DFT results

When Rb5Lu(O2)4 (space group I-4) is calculated with DD-r2SCANH with spin-orbit coupling, the calculated band gap is 6.46 eV.